According to HISS, substitutional N at the O site in low-density amorphous InGaZnO$_{4}$ (ρ = 4.75 g/cm³) (O site originally coordinated by three In atoms at 2.11, 2.14 and 2.26 Å) (remark: a learned potential made the glass; not checked against measurements, and a related check on crystals missed; a single hole may be bound too weakly; one site in one model) has a transition level below conduction band (+1/0) of 1.59 eV, a transition level below conduction band (0/-1) of 0.68 eV, a transition level above valence band (+1/0) of 2.06 eV and a transition level above valence band (0/-1) of 2.96 eV.